Simulation summary

| compound | space group | system | measured | theory | remark | result |
|---|---|---|---|---|---|---|
| AlAs | Pa-3 | - | AlAs (cubic, F-43m): density 3.76 g/cm³ (300 K) | PBEsol | - | lattice parameter a 6.950 Å; density ρ 4.032 g/cm^3; average nearest-neighbor distance 2.429 Å; shortest interatomic distance involving Al 2.429 Å |
| A15 Nb3Ir | - | +1.2% biaxial strain in the (001) plane | - | PBEsol | doubtful: the k-mesh, or the interpolation on it, may be too coarse | electronic density of states near the Fermi level (within about 0.2 eV) 0.661 states/eV per atom |
| ordered Ga0.625Al0.375Se | #156 | +3% biaxial strain in the (0001) plane | - | HSE06@PBE | - | theoretical E_g (direct) 1.236 eV |
| marcasite FeS2 | #58 | +1% biaxial strain in the (001) plane | - | HSE06 | - | theoretical E_g (direct) 2.720 eV |